Q: What does r²SCAN give for ScTc [Pmma]?
A: The spectral bandwidth of optical hyperbolicity is 0.00 eV, the metric chroma (C*) is 7, the CIELAB lightness is 75.3, the colour coordinate a* is 6, the b* component in CIE L*a*b* color space is 3 and the smallest eigenvalue of the plasma frequency tensor is 3.23 eV.

Task: estimate the r²SCAN result for Zr₆ON₂ [P-31m].
Answer: average volume per atom 16.0 Å^3/atom

Task: estimate the r²SCAN result for Mn₃Fe₄ [I4/mmm] (remark: the magnetic order is undecided).
Answer: maximum local magnetic moment 3.50 μ_B, spontaneous magnetization 0.50 T, absolute spin polarisation at the Fermi level 3 % and min(E_non-FM) − EFM -91 meV per magnetic atom

Q: What does r²SCAN give for La₂ZnBi₄ [P-4m2]?
A: The E_f is -0.77 eV/atom.

Task: estimate the an index that was given by hand result for CaMo₅O₈ [P2₁/c] (gap: HSE06, wavelength: 633, pitch: 285, height: 316) (remark: with an index that was given by hand).
Answer: efficiency of one zone of a flat lens at a wavelength of 633 nm 30.6 %, real part of the film's complex refractive index at 633 nm 3.00 and thin-film extinction coefficient (k) at λ = 633 nm 0.20

Task: estimate the Boltzmann equation in r2SCAN result for SrCaYRuO₆ [P2₁] (temperature: 300).
Answer: r2SCAN BTE mode-averaged phonon linewidth normalized by frequency at room temperature 2.70 % and proportion of κL due to wave-like phonon tunnelling at room temperature (Boltzmann equation, r2SCAN) 17.00 %

Task: estimate the Boltzmann equation in r2SCAN, with S's mass set to 127.6 result for Mg4Te3S [Pmm2] (temperature: 300, mass of: S, mass: 127.6).
Answer: share of κ_lat due to interband phonon tunnelling at room temperature (r2SCAN, Boltzmann equation, mass substitution on one element) 0.64 %, four-phonon scattering fraction for heat-carrying modes at room temperature from the Boltzmann transport equation with r2SCAN and an altered atomic mass for one element 14.4 %, mean free path above which phonons carry half of the heat at room temperature (Boltzmann transport equation, r²SCAN, altered mass for one element) 89.7 nm, a-axis lattice thermal conductivity κ_lat at room temperature with mass substitution on one element (r2SCAN, phonon BTE) 12.96 W/(m K), κL along b at room temperature (r2SCAN, phonon BTE, modified mass for one element) 11.66 W/(m K) and c-axis lattice thermal conductivity at room temperature from the Boltzmann transport equation in r2SCAN with the atomic mass of one element altered 11.10 W/(m K)

Q: What does the bands' velocities (r2SCAN, with PBEsol's spin-orbit correction) give for PbLa₄Se₃ [I4/mmm]?
A: The r2SCAN plasma energy including any spin-orbit correction is 3.32 eV.